Calculated properties

LDA predicts that ordered BeGeP₁.₅As₀.₅ (space group C2, monoclinic) has a hole conductivity effective mass (directional harmonic mean) of 0.240 m0.

LDA gives C2Cl16Si6 (space group P-1) (at 3 GPa) (remark: doubtful) a hole conductivity effective mass (directional harmonic mean) of 2.601 m0.

PBEsol predicts that Ag₅Se₂Cl (space group C2/m, monoclinic) (under biaxial strain of +2.4% in the (001) plane) (remark: doubtful: it relaxed to a cell whose proportions differ from the given one's by over 8%) has a hole conductivity effective mass (directional harmonic mean) of 0.595 m0, a strain energy E_s of 6.168 meV atom⁻¹ and an average of the two in-plane principal stresses (tension taken as positive) of 2.066 GPa.

LDA predicts that C₄Cl₆ (space group C2/m, monoclinic) has a hole conductivity effective mass (directional harmonic mean) of 2.458 m0.

SOGGA11 predicts that tetragonal CaTiO3 (space group I4/mcm) (+1.5% uniaxial strain along [110]) (remark: doubtful) has a hole conductivity effective mass (directional harmonic mean) of 1.961 m0.

r²SCAN+D4 gives C₁₀H₁₀F₆IN₂P (space group C2/m, monoclinic) (under biaxial strain of -0.5% in the (100) plane) (remark: doubtful) a hole conductivity effective mass (directional harmonic mean) of 1.695 m0.

PBEsol gives In₂Al₄PSb₅ (space group Cm, monoclinic) a hole conductivity effective mass (directional harmonic mean) of 0.123 m0.

r2SCAN predicts that AgCuAlInSe₄ (space group I4̄, tetragonal) has a hole conductivity effective mass (directional harmonic mean) of 0.228 m0, a modulus of rigidity (Hill average) of 20.59 GPa, an isotropic Young's modulus in the Voigt–Reuss–Hill (VRH) scheme of 55.57 GPa, an elastic constant C11 of 79.15 GPa and an elastic constant C12 of 55.22 GPa.

r2SCAN gives Cs₂SnCl₂At₂ (space group I4/mmm, tetragonal) a hole conductivity effective mass (directional harmonic mean) of 0.332 m0, a modulus of rigidity (Hill average) of 6.02 GPa, an isotropic Young's modulus in the Voigt–Reuss–Hill (VRH) scheme of 15.89 GPa, an elastic constant C11 of 35.26 GPa and an elastic constant C12 of 10.35 GPa.

HSE03+SOC predicts that C₈H₉FN₂O₃ (space group P1̄, triclinic) (remark: doubtful) has a hole conductivity effective mass (directional harmonic mean) of 2.689 m0.

rev-vdW-DF2 gives PF3 (space group Ama2) (at 2 GPa) (remark: doubtful) a hole conductivity effective mass (directional harmonic mean) of 6.156 m0.

r2SCAN predicts that LaYO₃ (space group P6̄m2, hexagonal) (under biaxial strain of +0.8% in the (0001) plane) has a hole conductivity effective mass (directional harmonic mean) of 1.652 m0, a strain energy E_s of 1.530 meV atom⁻¹ and an average of the two in-plane principal stresses (tension taken as positive) of 1.677 GPa.

vdW-DF-cx gives C₃₂H₃₀O₈S₂ (space group P1̄, triclinic) a hole conductivity effective mass (directional harmonic mean) of 5.359 m0.

PBEsol predicts that ordered Mg₀.₇₅Hg₀.₂₅TiN₂ (space group P1, triclinic) has a hole conductivity effective mass (directional harmonic mean) of 0.750 m0.

mBJ gives ordered Sn₀.₅Ge₀.₅Si₂N₄ (space group Pm, monoclinic) (+1% [100] uniaxial strain) (remark: doubtful) a hole conductivity effective mass (directional harmonic mean) of 1.716 m0.

r²SCAN+rVV10 gives C₂H₈MnN₂O₄Te₂ (space group P2₁/c, monoclinic) (under 8 GPa) a hole conductivity effective mass (directional harmonic mean) of 0.727 m0 and a largest on-site spin moment of 4.226 μB.

PBEsol gives CsBrCl₂ (space group P6₃/mmc, hexagonal) (+3% biaxial strain in (0001), no Poisson relaxation) (remark: doubtful) a hole conductivity effective mass (directional harmonic mean) of 2.357 m0.

r2SCAN predicts that CsPbGeO₃F (space group P6̄m2, hexagonal) has a hole conductivity effective mass (directional harmonic mean) of 1.031 m0.

r2SCAN gives CuZn₂AlTe₄ (space group Aem2, orthorhombic) (remark: doubtful) a hole conductivity effective mass (directional harmonic mean) of 0.279 m0.

GFN1-xTB (tight binding) gives wurtzite BP (applied [11̄00]–[112̄0] shear of +4.5%) a hole conductivity effective mass (directional harmonic mean) of 0.303 m0, a strain energy E_s of 10.75 meV atom⁻¹ and a shearing stress of 6.384 GPa.

PBEsol predicts that Y2Zr2Se7 (space group C2/m) has a hole conductivity effective mass (directional harmonic mean) of 0.503 m0.

mTASK predicts that Ca4Al2Ge2AsP (space group Pm) has a hole conductivity effective mass (directional harmonic mean) of 0.282 m0.

r2SCAN predicts that AgCdAsS₄ (space group I4̄, tetragonal) has a hole conductivity effective mass (directional harmonic mean) of 0.864 m0, a modulus of rigidity (Hill average) of 10.24 GPa, an isotropic Young's modulus in the Voigt–Reuss–Hill (VRH) scheme of 27.65 GPa, an elastic constant C11 of 40.45 GPa and an elastic constant C12 of 19.80 GPa.

r²SCAN+D3(BJ)-ATM predicts that C₈H₂₆Al₂N₄ (space group P1̄, triclinic) (under biaxial strain of +2% in the (001) plane) has a hole conductivity effective mass (directional harmonic mean) of 3.236 m0, a strain energy E_s of 0.352 meV atom⁻¹ and an average of the two in-plane principal stresses (tension taken as positive) of 0.326 GPa.

r²SCAN+D3(BJ)-ATM predicts that C₁₆H₁₂N₈O₂ (space group P1̄, triclinic) has a hole conductivity effective mass (directional harmonic mean) of 3.183 m0.

r2SCAN predicts that Be₂HgZn₂Se₅ (space group R3m, rhombohedral) (+1.5% [112̄0] uniaxial strain) has a hole conductivity effective mass (directional harmonic mean) of 0.477 m0, a strain energy E_s of 1.080 meV atom⁻¹ and an applied uniaxial stress (σ > 0 for tension) of 1.100 GPa.

PBEsol gives NaInGeS4 (space group I-4) a hole conductivity effective mass (directional harmonic mean) of 0.961 m0.

r2SCAN predicts that SrAg₂Se₂ (space group C2/c, monoclinic) (lattice fixed to that of SrAg₂Te₂) (remark: doubtful) has a hole conductivity effective mass (directional harmonic mean) of 0.595 m0.

MS1 gives CoAg₃C₆N₆ (space group P3̄1m, trigonal) a hole conductivity effective mass (directional harmonic mean) of 1.180 m0.

MS-B86bl gives Pb₂SiS₄ (space group P2₁/m, monoclinic) (remark: doubtful) a hole conductivity effective mass (directional harmonic mean) of 0.725 m0.

HSE06 predicts that Pb₃STe₂ (space group Immm, orthorhombic) (under biaxial strain of -1.5% in the (010) plane) (remark: doubtful) has a hole conductivity effective mass (directional harmonic mean) of 0.124 m0.

r2SCAN predicts that Pb₂CdBeSe₄ (space group P3m1, trigonal) has a hole conductivity effective mass (directional harmonic mean) of 0.796 m0.